According to GGA-PBEsol, a Ge-on-Ga substitution (next to 2 As and 2 Sb) in Ga₃AsSb₂ [Imm2, No. 44] (1/15 substitution) has a lattice constant a of 4.267 Å, a lattice constant b of 12.67 Å, a lattice constant c of 5.960 Å, a mean distance from the doped site to its 4 nearest neighbours of 2.625 Å and a change in volume per atom of 0.746 %. At the MACE-MPA-0 (machine-learned potential) level, a Mo(110) slab (film 6.6 angstroms in thickness) shows a surface energy of 2.8 J/m². In the lab, Mo (Im-3m) shows a mean surface energy of 1.96 J/m² (solid-vapor, at the melting point).